First-principles data

## scheelite HfGeO4
DFT (PBEsol) results
calculated Eg^dir: 3.958 eV

## AlInGa2Zn2O8 (space group No. 6)
DFT (PBEsol) results
formation energy: -1.94 eV atom⁻¹

## NiCu5 (010) (space group No. 12), 7.2 Å film
DFT (PBE) results
WF: 4.61 eV

## WMo5 (space group No. 123), neutral V(Mo) defect (site 2 of 3), 24-atom cell, Mo-rich
DFT (PBEsol) results
E_form: 3.26 eV